Calculated properties

Q: What does GGA-PBEsol give for Sc2PtAg (space group P4/mmm, #123)?
A: The atomic volume is 18.3 Å³/atom.